Calculated properties

* Sn₂Cu₅Ag (space group Pm): PBE (remark: doubtful) density of states within about 0.2 eV of the Fermi level 0.275 states/eV per atom
* PbRuSr₂O₆ (space group I4/m): PBE density of states within about 0.2 eV of the Fermi level 0.181 states/eV per atom, spin polarisation near the Fermi level -11.02 %, largest spin moment on one atom 1.735 μB
* NiCoNbSi₂ (space group I4̄m2): PBEsol density of states within about 0.2 eV of the Fermi level 0.666 states/eV per atom, spin polarisation near the Fermi level 13.24 %, largest spin moment on one atom 0.156 μB
* LaZn2 (space group P6/mmm), +0.75% shear strain between [1-100] and [0001]: PBE+D3 density of states within about 0.2 eV of the Fermi level 0.844 states/eV per atom, mean Fermi velocity 3.983 10⁵ m/s, energy relative to the unstrained cell 0.071 meV/atom, shear stress 0.148 GPa